First-principles data

Within r2SCAN with HSE06 band edges, a film of YCu5 on AlGaAs2(001) (remark: this method failed its lab check) is found to have a Schottky barrier height for electrons of 0.70 eV and a Schottky barrier height for holes of 1.04 eV.

VAu2 on GaN(0001) was studied in r2SCAN with HSE06 band edges (remark: this method failed its lab check), where its Schottky barrier height for electrons equals 0.21 eV and its Schottky barrier height for holes equals 2.94 eV.

a film of palladium monogermanide on Cd2SeTe(001) was studied in r2SCAN with HSE06 band edges (remark: this method failed a lab check: a barrier's change between two contacts on one III–V crystal; this method failed a lab check: a barrier's change between two nitrides or other such compounds on Si or Ge), where its Schottky barrier height for electrons equals 0.07 eV and its Schottky barrier height for holes equals 1.03 eV.

the ZrRu(110)/silver molybdate (110) contact was studied in r2SCAN+rVV10 with HSE06 band edges (remark: this method failed a lab check: a barrier's change between two metals on one substrate), where its Schottky barrier height for electrons equals 1.06 eV and its Schottky barrier height for holes equals 2.43 eV.

Within r2SCAN with HSE06 band edges, a film of gadolinium disilicide on β-Ga2O3(001) (remark: this method failed its lab check; 4f levels left out) is found to have a Schottky barrier height for electrons of -0.02 eV and a Schottky barrier height for holes of 4.21 eV.

the LiTl(100)/palladium disulfide (001) contact was studied in r2SCAN+rVV10 with HSE06 band edges (remark: this method failed a lab check: a barrier's change between two metals on one substrate), where its Schottky barrier height for electrons equals 0.23 eV and its Schottky barrier height for holes equals 0.68 eV.

Within r2SCAN+rVV10 with HSE06 band edges, the Co2MnSi(110)/cubic gallium nitride (110) contact (remark: this method failed a lab check: a barrier's change between two metals on one substrate) is found to have a Schottky barrier height for electrons of 1.06 eV and a Schottky barrier height for holes of 1.94 eV.

a film of LaPd5 on AlGaN2(10-10) was studied in r2SCAN with HSE06 band edges (remark: this method failed its lab check), where its Schottky barrier height for electrons equals 2.16 eV and its Schottky barrier height for holes equals 2.03 eV.

the corundum-type indium oxide (0001)/platinum(001) interface was studied in r2SCAN+rVV10 with HSE06 band edges, where its Schottky barrier height for electrons equals 0.07 eV.

Within r2SCAN+rVV10 with HSE06 band edges, the dicobalt silicide (100)/copper zinc germanium selenide (101) contact (remark: this method failed a lab check: a barrier's change between two metals on one substrate) is found to have a Schottky barrier height for electrons of 0.12 eV and a Schottky barrier height for holes of 0.68 eV.

Within r2SCAN+rVV10 with HSE06 band edges, the magnesium fluoride (110)/antimony(0001) interface is found to have a Schottky barrier height for electrons of 2.83 eV.

Pd(001) on SnO2(110) (rutile structure) was studied in r2SCAN+rVV10 with HSE06 band edges, where its Schottky barrier height for electrons equals 0.19 eV.